DFT results

DFT (r2SCAN) gives Sn₂Ge₇Si (No. 1) an E_form of 0.03 eV/atom.

MS-PBEl gives SrHg₂Al₂ (No. 139) an E_form of -0.42 eV/atom.

SevenNet-0 (machine-learned potential) gives BaAlGeF (No. 129) an E_form of -1.72 eV/atom.

rSCAN gives K₃RbGe₂As₄ (No. 8) (remark: doubtful: it includes the strain energy of another functional's geometry) an E_form of -0.50 eV/atom.

PBEsol+D3(BJ) predicts that CdZn₂Se₂Te (No. 156) (remark: doubtful: it includes the strain energy of another functional's geometry) has an E_form of -0.40 eV/atom.

hybrid DFT (HSE06) gives Ag₂HgSiTe₄ (No. 121) an E_form of -0.20 eV/atom.

DFT (PBEsol) predicts that La₂YGe (No. 123) has an E_form of -0.41 eV/atom.

MACE-MPA-0 (machine-learned potential) predicts that In₄Al₃N₂Sb₅ (No. 160) has an E_form of 0.10 eV/atom.